Task: estimate the r2SCAN+rVV10 result for Ru(EtCp)2 adsorbed on aminated monoclinic HfO2(001), with 3.8 bridging NH2 and 3.8 bridging OH per nm² (coverage 0.95 per nm², intact) (remark: the surface is metastable, as it has a lower form).
Answer: nearest nonbonded approach of adsorbate H to surface Hf 2.96 Å, largest Δr(Ru–C) upon adsorption 0.019 Å and largest change in C–C bond distance upon adsorption 0.010 Å